Calculated properties

Calculations on K3ScH2F4 (space group C2/m) with r2SCAN+rVV10 yield a theoretical lowest direct bandgap of 4.256 eV. With M06-SX, we obtain for Y2CoAuO6 (space group R-3, No. 148) (remark: doubtful) a largest atomic spin magnetic moment of 0.891 μ_B.